DFT results

[r2SCAN] Y2Rh4Ga3BC2 (Amm2): average Ga nearest-neighbor distance = 1.888 Å